compound, case, functional, remark, result
gaseous Hf(CF3)(NMe2)3, name: tris(dimethylamido)(trifluoromethyl)hafnium, r2SCAN-D4//ωB97X-D3(BJ), not checked against measurements; the ion is at best metastable, anion vertical detachment energy 1.13 eV
gaseous CoCp(CO)(NCMe), name: (acetonitrile)(carbonyl)(cyclopentadienyl)cobalt, B2GP-PLYP-D3(BJ)//ωB97X-D3(BJ), not checked against measurements; spin-contaminated, anion vertical detachment energy (the anion is in loosely held pieces) 1.55 eV
gaseous Mo(vtms)(CO)4, name: tetracarbonyl(vinyltrimethylsilane)molybdenum, B2GP-PLYP-D3(BJ)//ωB97X-D3(BJ), not checked against measurements, anion vertical detachment energy 2.12 eV
gaseous CoCp(C4H6), name: (butadiene)(cyclopentadienyl)cobalt, PBE0-D3(BJ)//ωB97X-D3(BJ), not checked against measurements; a ground state's spin is unsure, anion vertical detachment energy (the anion is rearranged) 0.85 eV
gaseous Hf(GeH3)(NMe2)3, name: tris(dimethylamido)(germyl)hafnium, PBE0-D3(BJ)//ωB97X-D3(BJ), not checked against measurements; the ion is at best metastable, anion vertical detachment energy 0.57 eV